Simulation summary

* gaseous NbF5(PMe3), name: pentafluoro(trimethylphosphine)niobium: G0W0@ωB97X-D3(BJ)//ωB97X-D3(BJ) (remark: not checked against measurements) electron binding energy of occupied level 19, numbered downward from the highest with degenerate levels taken together 35.1 eV, electron binding energy of occupied level 20, numbered downward from the highest with degenerate levels taken together 35.9 eV
* TiC (Fm-3m), La on Ti's site, rich limits set by the pure elements or spontaneous vacancies, ignoring other compounds: r²SCAN (remark: not checked against measurements) solution energy of La under Ti-rich conditions, relative to bulk La 6.21 eV, solution energy of La under C-rich conditions, relative to bulk La 5.41 eV
* GaN (P63mc), Cd on Ga's site at the threading edge (a-type) dislocation, Burgers vector 1/3⟨11-20⟩, line along [0001], glide plane (1-100), core structure: 8 ring, one defect per 10.4 Å of line: r²SCAN (remark: not checked against measurements) 0/-1 charge-state transition energy at the dislocation core, referenced to the bulk valence band edge 0.71 eV, (0/-1) transition level above the bulk valence band maximum for the defect in bulk material 0.22 eV
* reaction SiH2Cl2* → SiH2Cl* + Cl* on Si-terminated NbSi2(10-12) precovered with 3.9 N(CH3)2 per nm², surface cell area 1.53 nm²: harmonic transition-state theory on rev-vdW-DF2 (remark: this method missed its lab check on clean surfaces' barriers; an adsorbed state may be short-lived; it may split as it lands; the barrier may be far too high, as the path may not begin at the reactant's lowest pose; the layer rearranges into a higher form than its reference, and a lower one may exist; getting through the layer probably has a higher barrier; the saddle is mainly another motion than the bond's breaking; further bonds break past the saddle) decadic logarithm of the forward rate coefficient in s⁻¹ at 200 °C 8.0, decadic logarithm of the forward rate coefficient in s⁻¹ at 300 °C 8.7, decadic logarithm of the forward rate coefficient in s⁻¹ at 400 °C 9.1
* a-InZnO (In:Zn = 2:1), Zn atom (bonded to 4 O; 3.61 Å from the defect) (the higher in shift of 2 such) at an O vacancy (charge 0; the missing O was bonded to 1 In and 3 Zn; nearest metals Zn at 1.9 Å, In at 2.2 Å, Zn at 2.3 Å, Zn at 2.3 Å and In at 3.3 Å): r²SCAN (remark: not checked against measurements; a learned potential made the glass; includes a lasting rearrangement of the glass; with the core hole its sign may differ) Zn 1s binding energy shift without final-state effects, relative to the Zn average in the defect-free film 0.09 eV, defect-induced initial-state shift in the Zn 1s binding energy of the same atom -0.06 eV
* Rh(111)/Pca2_1-Hf0.5Zr0.5O2(111)/Rh(111) junction in short circuit, 6 cation planes thick, ordered alloy, fcc Rh strained to fit the film, abrupt single-domain model, polarization counted from cubic fluorite, with 1/2 O removed and 1/2 F added for each outermost cation at its top interface, polarized away from the top interface: LDA on r2SCAN+rVV10 geometries (remark: not checked against measurements; includes any change in the interface's reconstruction) energy change from the stoichiometric interface (relative to O2 and F2 at 0 K, uncorrected) -0.25 eV per O replaced
* bare Cu(111), O atom (bonded to C and Si, and to Cu of the surface; one of 2 alike) of intact adsorbed SiMe2(OMe)2, coverage 1.14 per nm²: r2SCAN on r2SCAN+rVV10 geometries O Bader charge (ground state) -1.38 e
* ZnInGaO4 (R3m, rhombohedral), Pb substitutional on In, modeled as ordered, net charge +1 per defect, ignoring phonon scattering by free carriers, mean over all directions: HSE06 (partly with r2SCAN force constants) + T-matrix and Boltzmann transport (remark: the same calculation in r2SCAN missed its lab check on dopants that give free carriers; the defect's scattering is probably a little low; the real, disordered material conducts heat much less well) phonon thermal conductivity at room temperature and a defect density of 1 × 10¹⁷ cm⁻³ 24.6 W/m·K, lattice component of the thermal conductivity at room temperature with 1 × 10¹⁸ defects per cm³ 24.6 W/m·K, 300 K lattice thermal conductivity at a defect density of 1E19 cm-3 24.2 W/m·K, lattice contribution to the thermal conductivity at room temperature with 1 × 10²⁰ defects per cm³ 21.6 W/m·K, lattice thermal conductivity at room temperature for a defect concentration of 1 × 10²¹ cm⁻³ 14.1 W/m·K
* a-GaZnO (Ga:Zn = 2:1), O atom (bonded to 2 Ga and 1 Zn; 3.13 Å from the defect) (the lower in coupling of 2 such) at an O vacancy holding two H (charge +2; as one H on metal and a hydroxyl; the missing O was bonded to 2 Ga and 2 Zn; nearest metals Ga at 1.9 Å, Zn at 1.9 Å, Ga at 2.4 Å, Zn at 2.5 Å and Zn at 3.3 Å): HSE06 on r2SCAN geometries (remark: such values missed their lab check; a learned potential made the glass) ¹⁷O quadrupole coupling C_Q (eQV_zz/h) 4.83 MHz
* CoSi2 (Fm-3m, cubic), Rh diffusion by exchange with a vacancy, substituting for Co, as a complex with a vacant Co site: RPBE on r2SCAN geometries (remark: the same calculation in r2SCAN missed its lab check; an upper bound) Ea for diffusion at constant cv 2.20 eV
* Ni2Si (Pnma, orthorhombic): PBEsol on r2SCAN geometries enthalpy of formation -0.6 eV per atom; vs observed: formation enthalpy -132 kJ/mol, or -0.456 eV/atom
* reaction C6H6* → CHCHCHCHCHCH* on Pt(111): optB88-vdW//rev-vdW-DF2 (remark: not checked against measurements) reaction energy at infinite separation of the adsorbed species 1.06 eV
* the reaction Ru(C2H5)Cp(CO)2* → Ru(C2H5)(CO)2* + (Cp)* on Ru(10-15) precovered with 11.8 H per nm², 1.69 nm² cell: rev-vdW-DF2 (remark: this method missed its lab check on clean surfaces' barriers; the barrier may be too high, as the path starts above the reactants' lowest state; DFT didn't follow the whole path; it binds differently on the clean surface; the clean surface's value is doubtful) ETS(covered) − ETS(clean), both relative to the gas phase 1.79 eV
* (0001)-oriented wurtzite Al0.86Sc0.14N between short-circuited niobium-terminated NbN(111) electrodes, monodomain ordered-alloy ferroelectric (zigzag minority-cation chains) 8 cation layers thick, B1 NbN constrained to its in-plane lattice, abrupt interfaces: r2SCAN+rVV10 (remark: the same calculation in HSE06 missed its lab check) electron barrier Φe at the interface with negative bound polarization charge 1.07 eV, electron Schottky barrier height with polarization pointing toward the interface 2.11 eV, Schottky barrier for holes ΦBp (P away from the contact) 2.89 eV, p-type Schottky barrier with polarisation pointing towards the interface 1.85 eV
* surface reaction Ta(CH3)3(NH2)Cl2(a) → Ta(CH3)3(NH)Cl2(a) + H(a) on the N termination of ε-TaN(10-11): rev-vdW-DF2 (remark: this method missed its lab check; a bond is so stretched that an adsorbate may be little more than its pieces; a pose with a barely broken bond is lower) reaction barrier measured from the adsorbed reactant 2.09 eV
* amorphous In-Ga-Zn oxide (In:Ga:Zn = 2:1:2), Ga atom (bonded to 5 O; 2.94 Å from the defect) at an O vacancy with one H 2.3 Å away (charge -1; as H on metal; the missing O was bonded to 2 In and 1 Zn; the metals nearest to the vacant site are In at 1.6 Å, In at 1.8 Å, Zn at 2.3 Å, Zn at 2.8 Å and Zn at 3.3 Å): HSE06 on r2SCAN geometries (remark: such values missed their lab check; a learned potential made the glass; metals trap two of the electrons, and in HSE06 such forms are almost never as stable as charge +1) ⁷¹Ga quadrupolar coupling constant C_Q -21.0 MHz